{"compound": "Ge(100)-(2×1) with every dimer capped by one OH and one H, the OH groups aligned on one side of the row", "system": "surface Ge atom (bonded to 3 Ge, and to Cl of the adsorbate; 1.7 Å below the adsorbate-free surface's top heavy atom) beside reacted BCl3 (split into BCl2HO (with OH from the slab, with no bond to the surface) and Cl (on Ge)), coverage 0.78 per nm²", "method": "PBEsol ΔSCF on r2SCAN+rVV10 geometries", "remark": "its lab check passed, but had no case like this; a 3p hole stands in for the 3d one; other products may be lower", "Ge 3d5/2 binding energy (referenced to the vacuum level of the adsorbate-free surface, calibrated to one measured line) [eV]": 34.41, "binding energy offset of the germanium 3d5/2 photoemission peak from the substrate's own peak [eV]": 0.54}